First-principles data

## tetragonal Cu₂ZnZrSe₄ (space group I4̄2m)
r2SCAN results
lowest optical-branch frequency at the BZ center (negative for an imaginary mode): 52.60 cm⁻¹